Computed values

Mn3IrN (space group P-4m2, No. 115), -2.4% uniaxial strain along [100] by PBEsol => density of states within about 0.4 eV of the Fermi energy 0.604 states/eV per atom, largest atomic spin magnetic moment 2.918 μ_B
SrCuOSe (space group Cmcm, No. 63) by PBEsol => cell volume per atom 20 Å³/atom
MgHg3S3Se (space group Pm, No. 6) by PBE (remark: doubtful: the gap is so narrow that the bands may be inverted) => directional harmonic mean hole mass ⟨1/mh*⟩⁻¹ 0.108 m₀
HfTe2 (space group P-3m1), +2.4% uniaxial strain along [0001] by LDA => lowest optical phonon frequency at Γ (imaginary shown as negative) 104.1 cm⁻¹
LiCdPtSn (space group F-43m) by PBEsol => bulk modulus B0 100 GPa
rock-salt InN (space group Fm-3m) by PBEsol => highest zone-center phonon frequency of the computed cell 479.0 cm⁻¹
Ga2S3 (space group P-3m1), on the lattice of In2S3 by PBE0 => computed energy gap 1.4 eV [expt.: unstrained Ga2S3 (Cc): band gap = 2.8 eV]
Zr2Mo5CrN8 (space group P2/m), at 9 GPa by WC => density of states within about 0.4 eV of the Fermi energy 0.452 states/eV per atom